DFT results

formula & symmetry & system & theory & remark & result \\
\hline
Ta3ReSe8 & Imm2 & As substituting for Se (site 3 of 4), 12.5% As & v2-sregTM & - & near-Fermi-level density of states (DOS, window half-width ≈ 0.4 eV) 0.396 states/eV per atom \\
Ga2ZnMgBa & No. 119 & - & r2SCAN & - & lattice parameter a 4.580 angstrom; lattice constant c 11.29 angstrom; density 5.138 g/cm³; mean nearest-neighbor separation 2.845 angstrom; smallest interatomic separation 2.621 angstrom \\
ZnPSeS2 & - & free-standing 2D crystal & HSE06 & - & theoretical widest DOS gap near the Fermi level EF 3.019 eV; theoretical E_gap (HOMO-LUMO) 3.019 eV \\
CoCuCsS2 & No. 119 & (100) facet, 7.7 Å film & PBEsol & doubtful & total magnetic moment per atom 0.37 μ_B/atom \\